DFT results

Calculations on Cd(SCN)2 [C2/m] with r²SCAN yield a theoretical density of 2.93 g/cc and a cohesive energy (E_coh) of 4.48 eV per atom.